Computed values

| compound | space group | system | theory | remark | E_f [eV] |
|---|---|---|---|---|---|
| ordered Sn₀.₅Ge₀.₅Se₂ | P4̄2c | neutral antisite Sn on the Ge sublattice, 24-atom cell, from the pure elements | DFT-r2SCAN | - | -0.15 |
| YAgSeTe | Cmm2 | neutral antisite Se on the Ag sublattice, 32-atom cell, from the pure elements | PET-MAD-S 1.6 (machine-learned potential) | - | 0.66 |
| ordered In₀.₈₇₅Ga₀.₁₂₅As₀.₁₂₅Sb₀.₈₇₅ | Cm | neutral vacant Sb site (site 6 of 7), 48-atom cell, from the pure elements | DFT (LDA) | doubtful: it includes the strain energy of another functional's geometry | 2.82 |
| In7As2Sb5 | P1 | neutral As-on-Sb antisite (site 3 of 5), 42-atom cell, from the pure elements | TM | doubtful: it includes the strain energy of another functional's geometry | -0.17 |
| copper aluminate (CuAl₂O₄) | Fd3̄m | neutral vacant O site, 28-atom cell, from the pure elements | DFT-PBEsol | - | 3.35 |
| Ga₇P₄Sb₃ | Cm | neutral vacant Sb site (site 2 of 3), 42-atom cell, from the pure elements | DFT-r2SCAN | doubtful | 2.50 |
| Rh3Cu | I4/mmm | neutral Cu vacancy, 32-atom cell, Cu-rich | MACE-MPA-0 (machine-learned potential) | - | 1.45 |
| FeCoGaSi | F-43m | neutral Ga-on-Fe antisite, 32-atom cell, from the pure elements | MS1 | doubtful: it includes the strain energy of another functional's geometry | 2.79 |
| Ta₂W₂MoS₁₀ | - | neutral antisite Ta on the W sublattice (site 1 of 2) in a sheet, 30-atom cell, from the pure elements | rev-vdW-DF2 | doubtful: it includes the strain energy of another functional's geometry | -0.72 |
| ordered In₀.₅Ga₀.₅S₀.₅Te₀.₅ | P6̄m2 | neutral O in an interstitial position, 32-atom cell, from the pure elements | r2SCAN+D3(BJ) | - | -0.84 |
| Be₂Zn₃Se₅ | R3m | neutral antisite Be on the Zn sublattice (site 2 of 3), 40-atom cell, from the pure elements | MACE-MPA-0 (machine-learned potential) | - | -0.17 |
| LaPtAs | P6₃/mmc | neutral vacant Pt site, 24-atom cell, from the pure elements | MACE-MPA-0 (machine-learned potential) | - | 1.39 |